[rev-vdW-DF2] Ge in place of one Ti atom 3.1 Å below the Si/Ti-terminated TiSi(210) surface, axes b < c < a, Ge relaxes off the site: height of Ge relative to the top atomic plane of the clean surface = -2.05 Å, distance of Ge from the ideal lattice position = 1.22 Å, closest germanium–silicon contact distance = 2.49 Å, closest germanium–titanium contact distance = 2.50 Å, q_Bader(Ge) = -0.50 e, greatest distance moved by a host atom = 1.05 Å
[rev-vdW-DF2] substitutional Ge at a site 2.2 Å below the Ti(0001) surface (remark: magnetic, but relaxed without spin): height of Ge relative to the top atomic plane of the clean surface = -2.29 Å, distance of Ge from the ideal lattice position = 0.12 Å, closest germanium–titanium contact distance = 2.73 Å, q_Bader(Ge) = -1.62 e, greatest distance moved by a host atom = 0.14 Å